Simulation summary

hybrid DFT (HSE06) predicts that Sc4CoPd2Zn [R-3m] (remark: doubtful: it includes the strain energy of another functional's geometry) has a heat of formation of -0.6 eV per atom.
DFT (PBEsol) predicts that Na4AgCl5 [R-3m] has a unit cell dimension a of 3.957 angstrom, a cell parameter along the c axis of 47.69 angstrom, a crystallographic density Dx of 2.905 g/cm3, an average nearest-neighbour interatomic distance of 2.777 angstrom and a min. internuclear distance of 2.730 angstrom.
hybrid DFT (HSE06) gives the MgIn2 (001) surface [C2/c] (6.9 Å thick film) (remark: doubtful) a work function Φ of 4.0 eV.
DFT (r2SCAN) gives the neutral boron interstitial in Nb3SiN [Cmcm] (relative to the pure elements, supercell of 30 atoms) a defect formation energy of 2.0 eV.
r2SCAN+rVV10 predicts that an aluminum dopant on a silicon site in Ge8SiC [Imm2] (substitution level 1/5) has an average DOS within approximately ±0.4 eV of the Fermi level of 0.098 states/eV per atom.
BEEF-vdW predicts that a manganese dopant on a molybdenum site in MoFe4Pt [F-43m] (substitution level 1/4) (remark: doubtful) has an average DOS within approximately ±0.4 eV of the Fermi level of 0.931 states/eV per atom, a DOS spin polarization near EF of -10.11 %, a total spin moment per cell of 33.73 μB and a maximum site-projected spin moment of 3.670 μB.
DFT (r2SCAN) gives Ti2Ni2AlBi [I-42d] an incompressibility of 128 GPa.
DFT (r2SCAN) predicts that an oxygen dopant on a sulfur site in ordered AgAlS0.5Te1.5 [C2] (substitution level 1/4) has a substitution energy of -1.8 eV.
DFT (LDA) gives CoGe2 [Fm-3m] a volume of 14 Å^3/atom.
DFT (r2SCAN) predicts that the Nb2IrPdSi2 (010) surface [Pmc2_1] (22.0 Å thick film) has a work function Φ of 4.5 eV.
hybrid DFT (HSE06) predicts that K2NaCrF6 [Fm-3m] has a maximum site-projected spin moment of 2.574 μB.
LDA+SOC predicts that ZrPtSSe3 [Cm] has a calculated band gap of 0.2 eV.